{"compound": "pristine Ru(0001)", "system": "reaction Hf(NMe2)4 → C8H23HfN4* + H* (by C-H scission; Hf(NMe2)4 = tetrakis(dimethylamido)hafnium) at a full inhibitor layer of bis(dimethylamino)dimethylsilane (bound by SiMe2(NMe2)2 → SiC6H17N2* + ½ H2; 1.9 per nm²), 1.57 nm² cell, gas at 10 Pa", "method": "transition-state theory on optB88-vdW//r2SCAN+rVV10", "remark": "not checked against measurements; the inhibitors move aside, over an unknown barrier; with estimated vibrations", "Arrhenius activation energy referenced to the adsorbed state at 250 °C [eV]": 1.22, "common logarithm of the forward reaction rate coefficient (per second, from the adsorbed state) at 250 °C": -3.1, "base-10 logarithm of the reverse rate coefficient in s⁻¹ at 250 °C": 6.6, "lg of the reactive collision probability at the surface at 250 °C": -14.8}
{"compound": "(101) surface of α-cristobalite SiO₂ at a coverage of 4.9 NH₂ nm⁻²", "system": "reaction N-H* + SiMe3(NMe2) → N-SiMe3* + HNMe2 (SiMe3(NMe2) = (dimethylamino)trimethylsilane), 1.63 nm² cell, gas at 10 Pa", "method": "transition-state theory on ωB97M-V//r2SCAN+rVV10", "remark": "r2SCAN+rVV10 missed its lab check on sticking probabilities; the slab has a lower form; the surface is metastable, as it has a lower form", "Arrhenius activation energy referenced to the adsorbed state at 250 °C [eV]": 1.35, "common logarithm of the forward reaction rate coefficient (per second, from the adsorbed state) at 250 °C": -2.6, "base-10 logarithm of the reverse rate coefficient in s⁻¹ at 250 °C": -4.5, "lg of the reactive collision probability at the surface at 250 °C": -14.2}
{"compound": "pristine W(110)", "system": "reaction HfCp(NMe2)3 → C11H22HfN3* + H* (by C-H scission; HfCp(NMe2)3 = (cyclopentadienyl)tris(dimethylamido)hafnium) at a full inhibitor layer of trimethoxy(propyl)silane (bound by Si(nPr)(OMe)3 → SiC5H13O2* + CH2O* + ½ H2; 2.0 per nm²), 1.48 nm² cell, gas at 10 Pa", "method": "transition-state theory on r2SCAN+rVV10", "remark": "not checked against measurements; the inhibitors move aside, over an unknown barrier; with estimated vibrations", "Arrhenius activation energy referenced to the adsorbed state at 250 °C [eV]": 1.48, "log10(ν / s⁻¹) of the reaction out of the adsorbed state at 250 °C": 8.2, "common logarithm of the forward reaction rate coefficient (per second, from the adsorbed state) at 250 °C": -6.0, "lg of the reactive collision probability at the surface at 250 °C": -17.4}
{"compound": "bare Mo(110)", "system": "reaction MoO2(acac)2 → C10H13MoO6* + H* (by C-H scission; MoO2(acac)2 = bis(acetylacetonato)dioxomolybdenum) at a full inhibitor layer of acetic acid (bound by AcOH → C2H3O* + O* + ½ H2; 3.9 per nm²), less one molecule per cell,, 1.54 nm² cell, gas at 10 Pa", "method": "transition-state theory on r2SCAN+rVV10", "remark": "not checked against measurements; with estimated vibrations", "Arrhenius activation energy referenced to the adsorbed state at 250 °C [eV]": 1.16, "log10(ν / s⁻¹) of the reaction out of the adsorbed state at 250 °C": 13.1, "common logarithm of the forward reaction rate coefficient (per second, from the adsorbed state) at 250 °C": 1.9, "lg of the reactive collision probability at the surface at 250 °C": 0.0}
{"compound": "amorphous HfO2 with 6.7 OH per nm²", "system": "reaction OH* + aniline → NHPh* + H2O, 1.19 nm² cell, gas at 10 Pa", "method": "transition-state theory on ωB97M-V//r2SCAN+rVV10", "remark": "r2SCAN+rVV10 missed its lab check on sticking probabilities; one patch of a glass that a learned potential made", "Arrhenius activation energy referenced to the adsorbed state at 250 °C [eV]": 1.08, "common logarithm of the forward reaction rate coefficient (per second, from the adsorbed state) at 250 °C": 2.8, "base-10 logarithm of the reverse rate coefficient in s⁻¹ at 250 °C": 12.5, "lg of the reactive collision probability at the surface at 250 °C": -3.7}
{"compound": "a-TiO₂ slab with 4.1 surface OH per nm²", "system": "reaction O-H* + MoO2Cl2 → O-MoO2Cl* + HCl, 1.46 nm² cell, gas at 10 Pa", "method": "transition-state theory on ωB97M-V//r2SCAN+rVV10", "remark": "r2SCAN+rVV10 missed its lab check on sticking probabilities; a higher saddle may lie on the way; one patch of a glass that a learned potential made", "Arrhenius activation energy referenced to the adsorbed state at 250 °C [eV]": 0.40, "common logarithm of the forward reaction rate coefficient (per second, from the adsorbed state) at 250 °C": 9.6, "base-10 logarithm of the reverse rate coefficient in s⁻¹ at 250 °C": 9.6, "lg of the reactive collision probability at the surface at 250 °C": 0.0}
{"compound": "a-Ta₂O₅ slab with 4.7 surface OH per nm²", "system": "reaction O-H* + MoO2Cl2 → O-MoO2Cl* + HCl at a full inhibitor layer of (dimethylamino)trimethylsilane (bound by SiMe3(NMe2) + H* → SiC3H9* + C2H7N; 3.9 per nm²), less one molecule per cell,, 1.27 nm² cell, gas at 10 Pa", "method": "transition-state theory on HSE06-D3(BJ)//r2SCAN+rVV10", "remark": "not checked against measurements; one patch of a glass that a learned potential made; the slab has a lower form; with estimated vibrations", "Arrhenius activation energy referenced to the adsorbed state at 400 °C [eV]": 0.79, "common logarithm of the forward reaction rate coefficient (per second, from the adsorbed state) at 400 °C": 7.3, "base-10 logarithm of the reverse rate coefficient in s⁻¹ at 400 °C": 8.7, "lg of the reactive collision probability at the surface at 400 °C": -3.5}
{"compound": "NH₂/NH-terminated amorphous Si₃N₄ (4.3 NH₂/nm², 4.3 NH/nm²)", "system": "reaction [C2H3O2]* + Mo(PhEt)2 → [C2H3O2]Mo(PhEt)* + PhEt (Mo(PhEt)2 = bis(ethylbenzene)molybdenum) at a full inhibitor layer of acetic acid (bound by AcOH + NH2* → C2H3O2* + NH3; 4.3 per nm²), less one molecule per cell,, 1.16 nm² cell, gas at 10 Pa", "method": "transition-state theory on optB88-vdW//r2SCAN+rVV10", "remark": "not checked against measurements; from a constrained structure, not a true saddle; its edge-sharing tetrahedra may be unusually reactive; one patch of a glass that a learned potential made; the constraint may raise the top; the slab has a lower form; with estimated vibrations", "Arrhenius activation energy referenced to the adsorbed state at 250 °C [eV]": 1.80, "common logarithm of the forward reaction rate coefficient (per second, from the adsorbed state) at 250 °C": -5.8, "lg of the reactive collision probability at the surface at 250 °C": -12.5}
{"compound": "a-Al₂O₃ slab with 7.2 surface OH per nm²", "system": "reaction [C6H6N]* + Mo(cht)(CO)3 → [C6H6N]Mo(cht)(CO)2* + CO (Mo(cht)(CO)3 = tricarbonyl(cycloheptatriene)molybdenum) at a full inhibitor layer of aniline (bound by aniline + OH* → C6H6N* + H2O; 4.5 per nm²), less one molecule per cell,, 1.11 nm² cell, gas at 10 Pa", "method": "transition-state theory on HSE06-D3(BJ)//r2SCAN+rVV10", "remark": "not checked against measurements; a spectator ligand has slipped on or left its metal; from a constrained structure, not a true saddle; one patch of a glass that a learned potential made; the slab has a lower form; with estimated vibrations", "Arrhenius activation energy referenced to the adsorbed state at 250 °C [eV]": 2.35, "common logarithm of the forward reaction rate coefficient (per second, from the adsorbed state) at 250 °C": -10.8, "lg of the reactive collision probability at the surface at 250 °C": -22.6}
{"compound": "bare TiN(100)", "system": "reaction MoF6 → MoF5* + F* at a full inhibitor layer of acetylacetone (enol) (bound by Hacac → C5H7O2* + ½ H2; 3.4 per nm²), less one molecule per cell,, 1.78 nm² cell, gas at 10 Pa", "method": "transition-state theory on rev-vdW-DF2//r2SCAN+rVV10", "remark": "not checked against measurements; its electronic state is in doubt; other bonds change too; with estimated vibrations", "Arrhenius activation energy referenced to the adsorbed state at 400 °C [eV]": 0.18, "common logarithm of the forward reaction rate coefficient (per second, from the adsorbed state) at 400 °C": 11.9, "base-10 logarithm of the reverse rate coefficient in s⁻¹ at 400 °C": 9.5, "log10(forward TOF / s⁻¹) at 400 °C, without the back reaction": 4.1}
{"compound": "hydroxylated monoclinic ZrO₂(-111) facet bearing 4.5 bridging OH groups per square nanometer", "system": "reaction O-H* + Ru(tmm)(CO)3 → O-Ru(CO)3(tmm·H)* (Ru(tmm)(CO)3 = tricarbonyl(trimethylenemethane)ruthenium) at a full inhibitor layer of bis(dimethylamino)dimethylsilane (bound by SiMe2(NMe2)2 + H* → SiC4H12N* + C2H7N; 2.3 per nm²), 1.33 nm² cell, gas at 10 Pa", "method": "transition-state theory on ωB97M-V//r2SCAN+rVV10", "remark": "not checked against measurements; from a constrained structure, not a true saddle; other bonds change too; the reference layer relaxed to a lower form; with estimated vibrations", "Arrhenius activation energy referenced to the adsorbed state at 250 °C [eV]": 4.58, "common logarithm of the forward reaction rate coefficient (per second, from the adsorbed state) at 250 °C": -30.9, "lg of the reactive collision probability at the surface at 250 °C": -45.5}
{"compound": "pristine Cu(111)", "system": "reaction HfCl4 → HfCl3* + Cl* at a full inhibitor layer of (dimethylamino)dimethyl(octyl)silane (bound by SiMe2(nOct)(NMe2) → SiC12H28N* + ½ H2; 1.3 per nm²), less one molecule per cell,, 1.48 nm² cell, gas at 10 Pa", "method": "transition-state theory on optB88-vdW//r2SCAN+rVV10", "remark": "not checked against measurements; with estimated vibrations", "Arrhenius activation energy referenced to the adsorbed state at 250 °C [eV]": 0.27, "common logarithm of the forward reaction rate coefficient (per second, from the adsorbed state) at 250 °C": 10.5, "base-10 logarithm of the reverse rate coefficient in s⁻¹ at 250 °C": 12.2, "log10(forward TOF / s⁻¹) at 250 °C, without the back reaction": 4.1}